Computed values

- C1 Ge1 V2 (P6₃/mmc): r²SCAN density of states within about 0.2 eV of the Fermi level 0.610 states/eV per atom
- ordered Sn₀.₂₅Ge₀.₇₅ (R3m), biaxially strained by +0.5% in the (0001) plane: vdW-DF2 density of states within about 0.2 eV of the Fermi level 0.153 states/eV per atom, mean Fermi velocity 5.523 10⁵ m/s, energy relative to the unstrained cell 0.329 meV/atom, mean in-plane stress, positive in tension 0.425 GPa
- B4 V3 (Immm): SOGGA11 density of states within about 0.2 eV of the Fermi level 0.471 states/eV per atom
- Al1 Ni4 Zn3 (I4/mmm), lattice parameters set to Pt₄Zn₃Al values: HSE density of states within about 0.2 eV of the Fermi level 0.282 states/eV per atom
- δ-Pd2Al3 (P-3m1), at 3 GPa: TM density of states within about 0.2 eV of the Fermi level 0.234 states/eV per atom
- SrCuGa2Sn (Imm2): MGGAC density of states within about 0.2 eV of the Fermi level 0.333 states/eV per atom
- Ca2 Co1 O3 (Immm): DFT-LDA density of states within about 0.2 eV of the Fermi level 0.590 states/eV per atom, spin polarisation near the Fermi level -73.52 %, largest spin moment on one atom 1.157 μB
- orthorhombic PtSi (Pnma), +3% biaxial strain in the (100) plane: optB86b-vdW density of states within about 0.2 eV of the Fermi level 0.266 states/eV per atom